DFT results

| crystal | theory | remark | result |
|---|---|---|---|
| reaction Ti(CH3CH(CH3)O)2* + H* → Ti(CH3CH(CH3)O)* + CH3CH(CH3)OH* on Al-terminated γ-TiAl(110) | rev-vdW-DF2 | the saddle is only one stage's, and another may be higher; DFT didn't follow the whole path | Ti-O distance in the transition state (breaking bond) 3.25 Å; O-H distance in the transition state (forming bond) 0.98 Å; magnitude of the transition state's imaginary frequency (rigid slab) 34 cm-1; net Bader charge on the adsorbate in the transition state -0.14 e; zero-point correction to the forward barrier 0.10 eV |
| the reaction Ti(CH3CH(CH3)OH)(CH3CH(CH3)O)(NH2)* → Ti(CH3CH(CH3)O)(NH2)* + CH3CH(CH3)OH* on N/Ti-terminated TiN(100) | rev-vdW-DF2 | - | Ti-O distance in the transition state (breaking bond) 2.92 Å; magnitude of the transition state's imaginary frequency (rigid slab) 65 cm-1; net Bader charge on the adsorbate in the transition state 0.00 e; zero-point correction to the forward barrier -0.03 eV |